Calculated properties

Cd$_{2}$MgSe$_{2}$Te (Imm2, #44) / DFT-r2SCAN (remark: without LO-TO splitting) / highest phonon wavenumber at q = 0 (without LO–TO splitting): 278 1/cm
ZnHg$_{2}$PbTe$_{2}$S$_{2}$ (Pmm2, #25) / TASK / average electron effective mass: 0.26 m_0
Cu$_{2}$SiS$_{3}$ (Cmc2$_{1}$, #36), +2% uniaxial strain along [100] / WC / strain energy: 2.150 meV atom⁻¹ / axial stress under uniaxial loading (tensile positive): 2.110 GPa
SiN2 (Pa-3), -1% uniaxial strain along [111] / N12 / frequency of the lowest Γ-point optical mode (negative values denote imaginary frequencies): 414.9 1/cm / average ε$_{∞}$: 5.383 / static refractive index n(0) averaged over directions: 2.320 / optical birefringence (extraordinary minus ordinary): -0.015
GaAl$_{3}$N$_{3}$P (Cm, #8) / DFT-HSE06 / ΔH$_{f}$: -0.83 eV/atom
Pb6SSeTe4 (P3m1, no. 156) / rVV10 (remark: without LO-TO splitting) / highest phonon wavenumber at q = 0 (without LO–TO splitting): 181 1/cm
TaVB4 (P6/mmm), 1 + 1 superlattice / DFT-PBEsol (remark: doubtful: two programs disagree under PBEsol) / ab-plane electron-phonon resistivity at 300 K: 9.506 μΩ·cm / phonon-limited resistivity along the c axis at 300 K: 11.88 μΩ·cm / λ$_{ep}$: 0.473
Ga$_{2}$Te$_{2}$S (Cc, #9) / PET-OMat-S (machine-learned potential) / ΔH$_{f}$: -0.44 eV/atom